DFT results

At the r2SCAN+rVV10 level, trifluoroacetylacetone (enol) adsorbed on hydroxylated anatase TiO2(001), with 4.7 terminal OH per nm² (not dissociated, surface concentration 0.78E14 cm-2) (remark: the real surface's reconstruction is left out) shows an adsorption-induced deformation energy of the surface of 0.34 eV, a distortion energy of the adsorbate, E_dist,ads of 0.07 eV, an interaction energy of adsorbate and substrate frozen in their adsorbed geometries of -1.31 eV and a nonlocal dispersion component of E_ads of -0.45 eV.
According to harmonic transition-state theory on RPBE//rev-vdW-DF2, H₂O* + F* → HF* + OH* on Ir(111) predosed to 13.6 F per nm² (simulation cell of 1.03 nm² in the surface plane) (remark: the barrier may be too low, as DFT didn't follow the whole path; may be too fast, as any rise to the separated fragments isn't counted) has a log10(kf/s⁻¹) at 200 °C, per site at unit coverages of 7.1, a log10(kf/s⁻¹) at 300 °C, per site at unit coverages of 8.2 and a log10(kf/s⁻¹) at 400 °C, per site at unit coverages of 9.0.
At the DFT-r2SCAN level, wurtzite GaN with In on 8.33% of the cation sites (stress-free, one quasi-random Ga44In4N48 cell, single domain) (remark: not checked against measurements) shows an elastic stiffness C11 of 344 GPa, an elastic stiffness C12 of 130 GPa, an elastic stiffness C13 of 95 GPa, an elastic stiffness C33 of 377 GPa and an elastic stiffness C44 of 92 GPa.
According to DFT-PBEsol, epsilon-NTi₂ (remark: not checked against measurements) has a (ħω_p,a)² of 10.3 eV² and a squared Drude plasma frequency (ħω_p)² along c of 25.7 eV².
At the r2SCAN+rVV10 level, a free-standing (112) film of 8 cation layers cut from tetragonal (P42/nmc) Hf0.5Zr0.5O2 (indexed on a 3.6 × 3.6 × 5.2 Å cell, Hf and Zr in alternate planes, with 2 × (O replaced by 2 F) on each face per 37 Å² cell) (remark: not checked against measurements) shows a mean cation q_Bader (cation layer 1 from the surface, two-face average) of 2.72 e, a mean cation q_Bader (cation layer 2 from the surface, two-face average) of 2.69 e, a mean cation q_Bader (cation layer 3 from the surface, two-face average) of 2.67 e and a mean cation q_Bader (cation layer 4 from the surface, two-face average) of 2.67 e.
According to ωB97M-V//ωB97X-D3(BJ), I⁻ formation from gaseous SbI₂ by electron-induced ion-pair dissociation, leaving SbI⁺ (remark: not checked against measurements) has a thermochemical onset at 0 K of 7.03 eV.
At the r2SCAN-D4//ωB97X-D3(BJ) level, the gas-phase dissociative electron attachment e⁻ + IrO2Cl2 → IrOCl2⁻ + O (remark: not checked against measurements) shows a thermochemical onset at 0 K of 1.00 eV.
According to r2SCAN+rVV10, 4H hexagonal LaAlO3 (stress-free) (remark: not checked against measurements; the 4H hexagonal cell's phonons weren't tested) has an energy with the perovskite phase taken as zero of 399.0 meV per formula unit.
According to ωB97M-V//ωB97X-D3(BJ), the gas-phase dissociation CF3CH2CF3⁻ (rearranged) → CF3CHCF3 + H⁻ (parent molecule: 1,1,1,3,3,3-hexafluoropropane) (remark: not checked against measurements; the ion is at best metastable) has a dissociation energy D_0 of 3.16 eV.
According to one-shot HSE06 on r2SCAN+rVV10 orbitals and geometries, a polar o-phase (Pca21) HfO₂ (001) film with 6 layers of metal ions and vacuum on both sides (polar axis c, 1×2 cell, with 2 × (OH⁻ added on the positive face and H⁺ added on the negative face), doped with 1 N for O and 1 F for O per 52 Å² cell, dopants in the outermost cation layer at the polarization's negative face) (remark: not checked against measurements; sensitive to the arrangement of H; the k-mesh can miss a band edge) has an ionization potential E_vac − E_VBM at the positively polarized surface of 7.64 eV, an ionization energy (IE) at the face with negative polarization charge of 7.47 eV, an Eea (positively polarised face) of 2.39 eV, an electron affinity χ of the negatively poled surface of 2.23 eV and a calculated band gap Eg (counting any surface states) of 5.25 eV.
At the r2SCAN+rVV10 level, Si(OEt)4 adsorbed on bare Mo(110) (coverage 0.89 per nm², intact) (remark: partly dissociated, with a bond stretched by over 18%) shows an adsorption-induced deformation energy of the surface of 0.20 eV, a distortion energy of the adsorbate, E_dist,ads of 4.14 eV, an interaction energy of adsorbate and substrate frozen in their adsorbed geometries of -6.67 eV and a nonlocal dispersion component of E_ads of -1.12 eV.
At the harmonic transition-state theory on RPBE//rev-vdW-DF2 level, the reaction Al(N(CH3)2)Cl* → AlCl* + N(CH3)2* on Al-terminated γ-TiAl(110) shows a 200 °C forward rate constant, log10(k/s⁻¹) of 4.6, a 300 °C forward rate constant, log10(k/s⁻¹) of 6.2, a 400 °C forward rate constant, log10(k/s⁻¹) of 7.2 and a log10 of the site-normalized backward rate constant in s⁻¹ at unit coverages, 300 °C of 9.4.